First-principles data

RPBE on r2SCAN geometries run on molybdenum monocarbide (MoC) (#187), migration of the Mo vacancy, self-diffusion, X-rich limits taken at the pure elements or where vacancies form spontaneously, without other compounds of the system (remark: the same calculation in r2SCAN missed its lab check; diffusion in real samples may be far faster) finished: activation energy of diffusion with equilibrium vacancies, Mo-rich = 8.60 eV, activation energy of diffusion with equilibrium vacancies, C-rich = 8.24 eV
ωB97M-V/SMD//B3LYP-D4 with no outer waters run on reaction of [Co(C3H4N2)(H2O)5]²⁺ with C3H4N2 in water to give [Co(C3H4N2)2(H2O)4]²⁺ and H2O, ligand, in any protonation state: pyrazole (remark: this method missed its lab check; the method's mean absolute error on like measurements is 8.1 log units) finished: common logarithm of the equilibrium binding constant at 25 °C = 1.5, standard reaction free energy ΔG° at 25 °C = -8.5 kJ/mol
DFT-r2SCAN run on the Σ11 (77-1)/(-5-57)[1-10] asymmetric tilt grain boundary in diamond-cubic Ge (remark: not checked against measurements) finished: work of separation of the perfect crystal along the grain boundary planes = 2.37 J/m²
transition-state theory on r2SCAN+rVV10 run on amorphous SiO_x network with stoichiometry x = 1.5 (represented by Si44O66), reaction Si-Si + H2O → Si-OH + H-Si of one molecule with one Si-Si bond, one typical site, d(Si–Si) = 2.31 Å, attacked Si bound to 1 O + 3 Si, leaving Si to 3 O + 1 Si, ∠(attacked–leaving–neighbor) = 105°, 111°, 116° (remark: not checked against measurements; the glass is a bond-switching model; other bonds change too; no tunnelling or back reaction) finished: log10(A/s⁻¹) at 900 °C (ZPE term included in A) = 12.3
LAK on r2SCAN geometries run on a-InGaZnO4 cooled at a rate of 3 × 10¹² K/s, O atom (bonded to 1 In, 1 Ga and 2 Zn at 1.85 to 2.21 Å), quenched, defect-free, sample ID 1 (remark: such values missed their lab check; a learned potential made the glass) finished: ¹⁷O C_Q = 3.10 MHz
DFT-HSE06 run on silicon (Si), nearest-neighbor As_Si–Zn_Si pair, charge +1, spin 1, about C3v symmetry, nucleus: Si with 4 Si at 2.36 to 2.37 Å, 5.94 Å from the atom with the most spin, mean of 6 alike (remark: the ground state is unsure; probably depends on the cell's size; the isotropic part lacks core polarization) finished: smallest-magnitude principal value of the ²⁹Si hyperfine tensor = -1.44 MHz, intermediate-magnitude principal value of the ²⁹Si hyperfine tensor = -1.62 MHz, silicon-29 hyperfine interaction along the principal axis of strongest coupling = -8.69 MHz
optB88-vdW//r2SCAN+rVV10 run on clean Ru(0001), reaction Hf(NMe2)4 → C8H23HfN4* + H* (by C-H scission; Hf(NMe2)4 = tetrakis(dimethylamido)hafnium) at a full inhibitor layer of butanethiol (bound by BuSH → C4H9S* + ½ H2; 5.7 per nm²), simulation cell cross-section 1.57 nm² (remark: not checked against measurements; a surface atom is drawn up, over an unknown barrier; from a constrained structure, not a true saddle) finished: transition-state energy relative to the separated reactants = 4.19 eV, energy barrier with respect to the adsorbed state = 4.95 eV, transition-state destabilization by the inhibitor (positive if raised), inhibited minus uninhibited surface at their respective best sites = 6.92 eV
ωB97M-V//ωB97X-D3(BJ) run on the gas-phase dissociation InMePh⁺ → InPh⁺ + CH3 (remark: not checked against measurements) finished: dissociation energy at 0 K = 2.67 eV
ωB97M-V//ωB97X-D3(BJ) run on gas-phase dissociative electron attachment e⁻ + Ti(NEt2) → Ti⁻ + NEt2 (remark: not checked against measurements; unsure, as CCSD(T) disagrees; a ground state's spin is unsure) finished: reaction threshold energy from thermochemistry at 0 K = 2.60 eV
RPBE//rev-vdW-DF2 run on the reaction CHC* → C2* + H* on Si-terminated NbSi2(10-12) finished: activation energy (Ea) relative to the adsorbed reactant state = 1.72 eV
r2SCAN + defect scattering theory run on RhAl (Pm-3m), Ti on Al's site (remark: not checked against measurements) finished: dρ_0/dc (c → 0) = 10.4 μΩ cm per at.%
RPBE//rev-vdW-DF2 run on MoO2I adsorbed on the Mo(110) surface (remark: the same calculation in rev-vdW-DF2 missed its lab check; a bond is so stretched that an adsorbate may be little more than its pieces; some starts fell apart, so it may be short-lived) finished: binding energy to the surface (negative if bound) = -4.38 eV, formation energy ΔEf with respect to solid molybdenum and gaseous HI, H2O and H2 = -3.12 eV
HSE06-D3//r2SCAN+rVV10 run on hydroxylated wurtzite ZnO(0001) (5.6 bridging OH per nm²) with adsorbed H2, 0.92 intact molecules per nm² (remark: not checked against measurements; the slab has an unscreened polarization field) finished: ΔE_ads (negative means binding) = -0.10 eV
r2SCAN + harmonic transition-state theory run on Si0.75Ge0.25(110)/SiO2 interface with Si0.75Ge0.25 pseudomorphically strained to Si, Si dangling bond (backed by three Si, a centre of the Pb family) near the interface, 0.9 Å into the Si0.75Ge0.25 from interface 1, total charge 0, reaction: Si• + HCl → Si-Cl + H (remark: one path at one site in one model; the released atom ends up bonded, not free; only H's modes are counted; no tunnelling; not checked against measurements) finished: forward H/D kinetic isotope effect at 125 °C = 3.6, forward H/D kinetic isotope effect at 400 °C = 2.2
PBEsol on r2SCAN geometries run on silicon in place of an titanium atom in amorphous TiSi, arithmetic mean over sites (remark: not checked against measurements; a learned potential made the glass) finished: ΔE_sub, reference: bulk Si, bulk Ti = 1.36 eV
r2SCAN + T-matrix and Boltzmann transport run on alpha-Al2O3 (R-3c), Hf on Al's site, charge +1, no free-carrier scattering, 1e20 defects/cm³, 300 K, relaxation-time approximation (remark: this method missed its lab check on dopants that give free carriers; the defect's scattering is probably a little low; may not be converged in the phonon mesh) finished: frequency at which the cumulative κL reaches 50% of its total = 5.6 THz, Λph at 50% cumulative κph = 27 nm